Computed values

- orthorhombic silver aluminium oxide, +1.5% strain along [010], no Poisson relaxation: DFT-r2SCAN strong-absorption edge at α = 10 × 10⁴ cm⁻¹ 4.049 eV, R at 589 nm 11.40 %, real refractive index (589 nm) 2.013, k (589 nm) 0.105, real refractive index (193 nm) 2.075, k (193 nm) 0.550
- Pt10AlGaAs2 [I4/mmm, no. 139]: SevenNet-l3i5 (machine-learned potential) second-order elastic constant C44 54.83 GPa, Voigt-Reuss-Hill Poisson ratio ν_VRH 0.392, longitudinal sound velocity vl (polycrystalline) 4.012 km s⁻¹, transverse acoustic velocity vT in polycrystalline form 1.693 km s⁻¹, Debye temperature from elastic constants 225.6 K
- IrCu2Al4 [Cmmm]: DFT-HSE06 calculated band-gap energy 0.00 eV
- La2YAlO6 [I4/m], on the lattice of La2ScAlO6: DFT-HSE06 calculated smallest direct gap 4.861 eV
- AgCuS2 [P21/c, no. 14]: LAK electronic density of states near the Fermi level (within about 0.2 eV) 0.371 states/eV per atom
- Pb2ZnSSe2 [I4mm, no. 107]: DFT-PBEsol electronic density of states near the Fermi level (within about 0.2 eV) 0.159 states/eV per atom
- InGa6P3As4 [R3m, no. 160]: DFT-r2SCAN E_form -0.45 eV per atom
- YInPbCl6 [P312, no. 149]: SevenNet-0 (machine-learned potential) E_form -1.69 eV per atom
- cobalt phosphoselenide (CoPSe) [P213, no. 198], at the lattice parameters of CoPS: PET-OMAD-S (machine-learned potential) longitudinal sound velocity vl (polycrystalline) 7.408 km s⁻¹, transverse acoustic velocity vT in polycrystalline form 4.159 km s⁻¹, Debye temperature from elastic constants 590.6 K
- LaLuP2 [R-3m, no. 166]: MACE-MPA-0 (machine-learned potential) GH 55.46 GPa, polycrystalline Young's modulus (Hill) 136.2 GPa, second-order elastic constant C11 152.7 GPa, second-order elastic constant C12 43.99 GPa, second-order elastic constant C13 52.49 GPa, second-order elastic constant C33 148.1 GPa
- CoPtCu5 [Cm, no. 8], +2% equibiaxial strain in (001): DFT-r2SCAN magnetization M 0.28 Bohr magnetons per atom
- LiGaGeSe4 [I-4, no. 82]: DFT-HSE06 E_form -0.73 eV per atom
- C4H6I2N2Zn [Cmcm]: rVV10 (remark: doubtful) hole effective mass mh* harmonically averaged over directions 1.139 m0
- Ge4SeTe3 [Pmc21], +1.5% biaxial strain in the (001) plane: r2SCAN+rVV10 atomic volume 27.1 Å3/atom
- MgRuO4 [I41/amd]: DFT-HSE06 E_form -1.29 eV per atom
- Ti3Ru4Ir2Al3 [P-3m1, no. 164]: MACE-MPA-0 (machine-learned potential) E_form -0.89 eV per atom
- In2GaBNP3 [P1, no. 1]: r2SCAN0 calculated band-gap energy 1.56 eV
- alpha-carbon monoxide [P213, no. 198]: MACE-MPA-0 (machine-learned potential) (remark: doubtful: it includes the strain energy of another functional's geometry) E_form -0.48 eV per atom
- TaSn2S3Se3 [P3m1, no. 156]: rev-vdW-DF2 electronic density of states near the Fermi level (within about 0.2 eV) 0.286 states/eV per atom
- Pt7Pd [Fm-3m], +2.25% biaxial strain in the (001) plane: TM electronic density of states near the Fermi level (within about 0.2 eV) 1.850 states/eV per atom, strain energy 9.777 meV atom⁻¹, mean in-plane normal stress in the tension-positive convention 4.128 GPa
- YIn3AlN5 [R3m, no. 160]: DFT-PBEsol atomic volume 14.9 Å3/atom
- MgCdO2 [P4/mmm, no. 123]: vdW-DF2 atomic volume 12.6 Å3/atom
- NiAs-type beryllium telluride [P63/mmc, no. 194]: DFT-r2SCAN electronic density of states near the Fermi level (within about 0.2 eV) 0.143 states/eV per atom
- MnBi2FeO6 [R-3, no. 148]: vdW-DF-C09 atomic volume 11.6 Å3/atom